Relaxed structures from a DFT study of a free-standing (111) film of 2 cation layers cut from polar orthorhombic (Pca21) HfO2; polar axis c, with 4 H2O taken up on each face per 45 Å² cell

They can include metastable forms, forms that only their symmetry keeps from distorting, and reference structures, such as a clean host or a free molecule. Many lattices were held, and may come from another functional. Learned potentials proposed many of the starting structures, and made any amorphous part.

A film (16 H, 8 Hf and 24 O atoms), relaxed in r2SCAN+rVV10:
48
Lattice="7.1084 0 0 3.5377 6.319 0 0 0 24.1" pbc="T T F"
H 4.055 3.944 6.999
H 6.356 4.975 7.198
H 6.503 1.349 7.272
H 2.24 3.286 7.33
O 3.343 4.496 7.337
O 5.635 1.741 7.44
O 1.49 2.641 7.53
H 5.83 2.72 7.461
H 7.79 3.203 7.465
H 8.686 5.745 7.705
H 4.532 6.279 7.679
O 6.424 4.237 7.808
O 0.965 0.128 8.626
O 8.645 5.754 8.667
O 3.643 2.539 9.096
Hf 3.448 4.675 9.46
Hf 1.832 1.75 9.665
O 6.893 2.45 9.734
Hf 5.195 1.361 9.764
Hf 7.071 4.526 9.837
O 3.307 0.234 10.255
O 8.932 3.756 10.31
O 5.12 4.382 10.506
O 9.944 6.288 10.789
O 4.576 1.95 11.645
O 1.609 1.475 11.667
O 7.206 4.589 11.991
Hf 3.364 0.385 12.408
Hf 5.292 3.664 12.633
O 3.242 4.368 12.641
Hf 7.028 0.225 12.739
Hf 8.665 3.272 12.821
O 6.784 2.266 13.106
O 5.287 5.716 13.135
O 5.072 0.075 13.569
O 2.752 1.794 13.88
H 8.508 5.614 14.197
H 3.466 2.234 14.395
O 4.805 3.374 14.645
O 8.352 4.089 14.635
O 0.284 0.234 15.023
H 4.25 4.092 14.976
H 1.243 0.371 15.051
H 7.818 3.663 15.321
H 7 1.018 15.502
H 5.833 2.818 15.619
O 6.585 2.444 16.2
H 6.256 2.434 17.101

A film (16 H, 8 Hf and 24 O atoms), relaxed in r2SCAN+rVV10:
48
Lattice="7.1084 0 0 3.5377 6.319 0 0 0 23.2" pbc="T T F"
H 4.126 4.257 6.993
H 4.696 1.9 7.225
H 7.867 3.13 7.448
H 2.32 3.34 7.416
O 3.316 4.538 7.427
H 6.206 5.095 7.436
O 5.618 1.851 7.509
O 1.594 2.648 7.604
H 5.893 2.816 7.573
H 0.67 0.35 7.836
H 8.841 5.754 7.798
O 6.472 4.294 7.899
O 1.086 0.133 8.679
O 8.703 5.812 8.752
O 3.698 2.578 9.182
Hf 3.51 4.723 9.555
Hf 1.896 1.775 9.729
O 6.965 2.477 9.771
Hf 5.27 1.404 9.862
Hf 7.134 4.562 9.903
O 3.367 0.265 10.33
O 8.989 3.787 10.409
O 5.186 4.427 10.581
O 6.462 0.007 10.88
O 1.666 1.498 11.73
O 4.635 1.998 11.72
O 7.26 4.628 12.087
Hf 3.412 0.426 12.479
Hf 5.349 3.703 12.732
O 3.302 4.409 12.711
Hf 7.091 0.265 12.847
Hf 8.731 3.301 12.837
O 6.857 2.308 13.171
O 5.351 5.754 13.234
O 5.114 0.122 13.627
O 2.82 1.869 13.922
H 8.546 5.642 14.224
H 3.545 2.296 14.439
O 4.86 3.39 14.723
O 8.409 4.098 14.736
O 0.236 0.17 15.095
H 4.417 4.157 15.105
H 1.194 0.133 15.216
H 9.166 4.125 15.331
H 7.045 1.049 15.596
H 5.949 2.658 15.769
H 7.426 2.942 15.787
O 6.778 2.339 16.207
